Calculated properties

Ge3Si3N8 in Cc | PET-OMAD-S (machine-learned potential) | lowest optical phonon at the zone centre (negative if imaginary): 124.0 cm⁻¹
B3 AlP, -1.2% biaxial strain parallel to (110) | SevenNet-l3i5+D3(BJ) (machine-learned potential) | lowest optical phonon at the zone centre (negative if imaginary): 415.4 cm⁻¹
hexagonal ErNbInC in P63mc, hexagonal | SevenNet-0 (machine-learned potential) | lowest optical phonon at the zone centre (negative if imaginary): 32.64 cm⁻¹
1T-SnSe2 in P-3m1, trigonal | revPBE+D3(BJ) | lowest optical phonon at the zone centre (negative if imaginary): 134.7 cm⁻¹
monoclinic YGa2AlN4 in Pm, monoclinic | PET-OMAD-S (machine-learned potential) | lowest optical phonon at the zone centre (negative if imaginary): 115.3 cm⁻¹
cubic K3W4O12 in Im-3m, cubic | PET-OMAD-S (machine-learned potential) | lowest optical phonon at the zone centre (negative if imaginary): 77.40 cm⁻¹
ScBi2AlO6 in R3 | SevenNet-l3i5 (machine-learned potential) | lowest optical phonon at the zone centre (negative if imaginary): 76.77 cm⁻¹
MoSi2-type Hf2Cu in I4/mmm, +0.8% biaxial strain in the (001) plane | DFT (PBEsol) | lowest optical phonon at the zone centre (negative if imaginary): 125.8 cm⁻¹